Computed values

At the r2SCAN+U+rVV10 level, Rb2VBr4 in I4/mmm shows a mean electron effective mass of 1.50 m_e.
At the DFT-r2SCAN level, Na3Ag4F8 in C2/m shows a resistivity times mean free path along worst axis of 111 ×10⁻¹⁶ Ω m² and a spin polarisation of current of -6 %.
At the DFT-r2SCAN level, TmCo2Ge2 in I4/mmm shows a mean Bader basin volume (Tm) of 15.0 Å³, a mean Bader basin volume (Co) of 13.3 Å³ and a mean Bader basin volume (Ge) of 17.4 Å³.
At the r2SCAN+rVV10 level, AgPbInCl6 in P-31c shows a mean Bader basin volume (Ag) of 19.1 Å³, a mean Bader basin volume (Pb) of 24.6 Å³, a mean Bader basin volume (In) of 13.6 Å³ and a mean Bader basin volume (Cl) of 30.4 Å³.
According to r2SCAN shifted to the HSE06 gap, Li2CuMgF6 in P1 has an onset of direct absorption at 1 per μm of 4.89 eV, a theoretical onset above band gap of 0.03 eV, an onset of direct absorption at 10 per μm of 7.78 eV, a direct absorption at 589 nm of 0.00 per μm and an efficiency of an ideal solar cell 0.5 μm thick by direct absorption of 0.0 %.
At the DFT-r2SCAN level, Fe2GeS4 in Pnma shows an electron density of states mass of 1.6 m_e, an effective density of conduction states at 300 K of 5.2e+19 per cm³, a distance to the next conduction band of its spin of 0.39 eV, a hole mass of 6.8 m_e, a hole density of states mass of 8.5 m_e and an effective density of valence states at 300 K of 6.2e+20 per cm³.
According to DFT-r2SCAN, LaCu7O12 in Im-3 has an elastic constant (C11) of 339 GPa, an elastic constant (C12) of 133 GPa and an elastic constant (C44) of 91.1 GPa.
At the r2SCAN+U level, CsCeNb2O7 in P4/mmm shows an electron density of states mass of 1.3 m_e, an effective density of conduction states at 300 K of 3.5e+19 per cm³, a distance to the next conduction band of its spin of 0.17 eV, a hole density of states mass of 29 m_e, an effective density of valence states at 300 K of 4e+21 per cm³ and a distance to the next valence band of its spin of 1.42 eV.
At the DFT-HSE06 level, Rb3WO3F3 in R3 shows a theoretical band gap of 6.16 eV.
According to DFT-r2SCAN, Ca4GeSb in P4/mmm has an electrons per atom (filled shells, Sb 5p) of 5.0 and a band centre from the Fermi level (filled shells, Sb 5p) of -3.05 eV.
According to DFT-r2SCAN, NiPtZn2 in P4/mmm (remark: metallic, and in good metals electrons carry most of the heat) has a bulk over shear modulus of 2.61, a longitudinal sound speed of 4.72 km/s, a transverse sound speed of 2.38 km/s, a mean sound speed of 2.67 km/s, a Debye temperature of 338 K and a minimum lattice thermal conductivity of 0.96 W/(m K).
According to DFT-r2SCAN, Ca2AuZn in Amm2 has an electrons per atom (filled shells, Au 5d) of 9.8, a band centre from the Fermi level (filled shells, Au 5d) of -4.88 eV, an electrons per atom (filled shells, Zn 3d) of 10 and a band centre from the Fermi level (filled shells, Zn 3d) of -7.51 eV.